Calculated properties

The (110) surface of Pb2SSe (P4/mmm) (9.0 Å film) was studied in DFT (LDA) (remark: doubtful: it includes the strain energy of another functional's geometry), where its surface energy γ equals 0.38 J/m^2. Within DFT-PBE, a (001) slab of Al₄GeO₈ (C2/m) (film thickness 7.6 Å) (remark: doubtful: it includes the strain energy of another functional's geometry) is found to have a surface energy γ of 1.52 J/m^2.